We ran Boltzmann equation in PET-OMat, on a structure that the potential relaxed and DFT didn't on CuMoO2 (space group R-3m) (temperature: 300) and found that its free path beyond which half of the heat is carried at 300 K by the Boltzmann equation in a learned potential is 77.6 nm, its lattice thermal conductivity along a at 300 K by the Boltzmann equation in a learned potential is 20.74 W/(m K), its lattice thermal conductivity along b at 300 K by the Boltzmann equation in a learned potential is 20.74 W/(m K) and its lattice thermal conductivity along c at 300 K by the Boltzmann equation in a learned potential is 24.57 W/(m K).

When V2BF7 (space group P-3) (temperature: 300) is calculated with Boltzmann equation in PET-OMat, on a structure that the potential relaxed and DFT didn't, the free path beyond which half of the heat is carried at 300 K by the Boltzmann equation in a learned potential is 15.2 nm.

When Al4SnSb2Te (space group I-42m) (temperature: 300) is calculated with Boltzmann equation in PET-MAD, on a structure that the potential relaxed and DFT didn't, the free path beyond which half of the heat is carried at 300 K by the Boltzmann equation in a learned potential is 194.0 nm, the lattice thermal conductivity along a at 300 K by the Boltzmann equation in a learned potential is 30.33 W/(m K), the lattice thermal conductivity along b at 300 K by the Boltzmann equation in a learned potential is 30.33 W/(m K) and the lattice thermal conductivity along c at 300 K by the Boltzmann equation in a learned potential is 28.50 W/(m K).

We ran Boltzmann equation in PET-OMat, on a structure that the potential relaxed and DFT didn't on Co3Mn7O11 (space group P21) (temperature: 300) and found that its free path beyond which half of the heat is carried at 300 K by the Boltzmann equation in a learned potential is 20.5 nm, its lattice thermal conductivity along a at 300 K by the Boltzmann equation in a learned potential is 2.13 W/(m K), its lattice thermal conductivity along b at 300 K by the Boltzmann equation in a learned potential is 3.17 W/(m K) and its lattice thermal conductivity along c at 300 K by the Boltzmann equation in a learned potential is 2.73 W/(m K).

We ran Boltzmann equation in PET-OMat, on a structure that the potential relaxed and DFT didn't on Fe4As2O9 (space group Pbam) (temperature: 300) and found that its free path beyond which half of the heat is carried at 300 K by the Boltzmann equation in a learned potential is 28.4 nm and its lattice thermal conductivity along a at 300 K by the Boltzmann equation in a learned potential is 3.93 W/(m K).